With DFT-LDA, we obtain for Mg2Sc3AlO8 (space group R-3m) (remark: doubtful: it includes the strain energy of another functional's geometry) an energy of mixing from MgAl2O4 and MgSc2O4 in the Fd-3m structure of 36.12 meV/atom.